Computed values

Task: estimate the r²SCAN result for Mg3PtIn [Pmmn].
Answer: resistivity times mean free path along worst axis 14.2 ×10⁻¹⁶ Ω m²